First-principles data

- vapor-phase ligand metathesis of WOF4 with AlH(CH3)2 giving WH(O)F3 and Al(CH3)2F: ωB97X-D3(BJ) reacting W-F bond length in reactant 1 1.85 Å, first-reactant Mayer bond order for the W–F bond that undergoes reaction 1.02, net charge on the W atom in reactant 1 by Hirshfeld partitioning 1.01 e, Al–H interatomic distance for the bond undergoing reaction in the second reactant 1.59 Å, Mayer bond order of the reacting Al-H bond in the second reactant 0.94, q_Hirshfeld(Al) in reactant 2 0.55 e